DFT results

Task: estimate the r2SCAN+rVV10 result for cadmium tin arsenide (Cd2SnAs4) (Pnma).
Answer: As–As nearest-neighbor distance 2.44 Å, first-neighbor distance r(Sn–As) 2.61 Å and first-neighbor distance r(Cd–As) 2.67 Å

Task: estimate the r2SCAN+rVV10 result for C (carbon) (Immm).
Answer: C–C nearest-neighbor distance 1.38 Å

Task: estimate the DFT-r2SCAN result for Zr4Ir7Si6 (Im-3m).
Answer: first-neighbor distance r(Ir–Si) 2.48 Å and first-neighbor distance r(Zr–Ir) 2.85 Å

Task: estimate the DFT-r2SCAN result for Pt2Ni2Zr2HfAs4 (Pm).
Answer: first-neighbor distance r(Ni–As) 2.36 Å, first-neighbor distance r(Pt–As) 2.46 Å, first-neighbor distance r(Zr–As) 2.63 Å and first-neighbor distance r(Hf–Ni) 2.75 Å

Q: What does DFT-r2SCAN give for intermetallic Y4IrSn3 (Pmm2)?
A: The first-neighbor distance r(Ir–Sn) is 2.83 Å, the first-neighbor distance r(Y–Ir) is 2.85 Å, the Sn–Sn nearest-neighbor distance is 2.98 Å and the first-neighbor distance r(Y–Sn) is 3.09 Å.

Task: estimate the DFT-r2SCAN result for DyFe5P3 (Pnma).
Answer: first-neighbor distance r(Fe–P) 2.27 Å and first-neighbor distance r(Dy–P) 2.82 Å

Q: What does r2SCAN+rVV10 give for La4O (Pm-3m)?
A: The first-neighbor distance r(La–O) is 2.58 Å and the La–La nearest-neighbor distance is 3.65 Å.

Q: What does r2SCAN+U give for Sr5Fe4MoO15 (C2/m)?
A: The first-neighbor distance r(Fe–O) is 1.90 Å, the first-neighbor distance r(Mo–O) is 1.90 Å and the first-neighbor distance r(Sr–O) is 2.69 Å.

Task: estimate the DFT-r2SCAN result for intermetallic Zr3Sn (Cmcm).
Answer: Zr–Zr nearest-neighbor distance 2.98 Å and first-neighbor distance r(Zr–Sn) 3.03 Å

Task: estimate the DFT-r2SCAN result for silver palladium iridium oxide (AgPdIrO4) (Imma).
Answer: first-neighbor distance r(Ir–O) 1.96 Å, first-neighbor distance r(Pd–O) 2.04 Å and first-neighbor distance r(Ag–O) 2.26 Å

Task: estimate the r2SCAN+U result for barium copper platinum oxide (Ba3CuPtO6) (C2/c).
Answer: first-neighbor distance r(Cu–O) 2.00 Å, first-neighbor distance r(Pt–O) 2.04 Å and first-neighbor distance r(Ba–O) 2.60 Å

Q: What does DFT-r2SCAN give for calcium thorium nitride (CaTh3N4) (Pm-3m)?
A: The first-neighbor distance r(Ca–N) is 2.56 Å and the first-neighbor distance r(Th–N) is 2.56 Å.